According to HSEsol, hexagonal YAuGa (P6₃/mmc) (remark: without LO-TO splitting) has a highest optical phonon frequency at Γ of 210 1/cm.

At the r²SCAN level, orthorhombic HfZrPd₄ (Cmmm) shows a density of states within about 0.4 eV of the Fermi energy of 0.513 states/eV per atom, a maximum zone-centre vibrational frequency of the computational cell of 195.4 1/cm and a mixing energy relative to HfPd₂ and ZrPd₂ in the I4/mmm structure of 0.338 meV atom⁻¹.

According to GGA-PBEsol, tetragonal Ti₄Si₃GeS₄ (I4̄2m) has a C33 of 278.9 GPa, a C44 of 88.54 GPa, a νH of 0.213, a longitudinal sound velocity vl (polycrystalline) of 7.829 km s⁻¹, a shear sound speed (polycrystalline) of 4.725 km s⁻¹ and an elastic Debye temperature θD of 636.0 K.

According to PBEsol+DMFT, monoclinic KLaTi₂O₆ (C2/m) (+2% strain along [010], no Poisson relaxation) has a largest paramagnetic-state d-shell local moment at long times of 0.000 Bohr magnetons and a largest instantaneous d-electron local moment of 1.200 Bohr magnetons.

At the DFT-LDA level, rhombohedral Ga₂NP (R3m) shows a V/N of 15.0 Å³ per atom.

At the BEEF-vdW level, monoclinic Pb₄SiGe₅ (Cm) shows a calculated VBM–CBM gap of 0.00 eV.

According to GGA-PBEsol, PtCoO₂ delafossite has a C13 of 178.5 GPa, a C33 of 667.7 GPa, a C44 of 83.34 GPa, a νH of 0.324, a longitudinal sound velocity vl (polycrystalline) of 5.911 km s⁻¹ and a shear sound speed (polycrystalline) of 3.019 km s⁻¹.

At the MACE-MPA-0 (machine-learned potential) level, RbTaO3 (R-3) (remark: without LO-TO splitting) shows a highest optical phonon frequency at Γ of 753 1/cm.

According to EAM (force field), cubic ZrAuCuAl (F4̄3m) has a frequency of the lowest Γ-point optical mode (negative values denote imaginary frequencies) of 115.9 1/cm.

According to PET-MAD-S 1.6 (machine-learned potential), monoclinic Cu₂In₂SSe₃ (C2) has a V/N of 23.7 Å³ per atom.

According to PET-OMat-S (machine-learned potential), trigonal Co₂AlSi₂ (P3̄m1) (+1.5% biaxial strain parallel to (101̄0), zero out-of-plane strain) has a frequency of the lowest Γ-point optical mode (negative values denote imaginary frequencies) of 186.4 1/cm.

According to GGA-PBEsol, EuGe2-type barium disilicide ([0001]–[11̄00] shear strain: +3.6%) has an intrinsic resistivity at 300 K of 27.4 uOhm cm.

At the GGA-PBEsol level, orthorhombic strontium orthogermanate (Sr₂GeO₄) (Ama2) (under biaxial strain of -2% in the (010) plane) shows a static εr of 12.2.

According to HSE, AuAlS2 (I4/mcm) (on the lattice of InAlS2) has a calculated VBM–CBM gap of 0.00 eV.

At the MS1 level, trigonal Pd₂Au₇ (P3̄1m) shows a V/N of 16.3 Å³ per atom.

At the vdW-DF3-opt2 level, rhombohedral antimony (R3̄m) (under biaxial strain of +1% in the (112̄0) plane) (remark: doubtful: the k-mesh, or the interpolation on it, may be too coarse) shows a density of states within about 0.2 eV of the Fermi energy of 0.064 states/eV per atom.